{"compound": "isolated Mo adatom on Cu(111) with 25% Au in the top layer", "method": "transition-state theory on RPBE with r2SCAN+rVV10's prefactor", "remark": "not checked against measurements; the added element's arrangement is assumed; the prefactor is assumed, and may be tenfold off", "exchange rate per path with a surface atom at 25 °C [s⁻¹]": 0.042, "exchange rate per path with a surface atom at 100 °C [s⁻¹]": 23, "exchange rate per path with a surface atom at 250 °C [s⁻¹]": 30000, "exchange rate per path with a surface atom at 400 °C [s⁻¹]": 1.6e+06}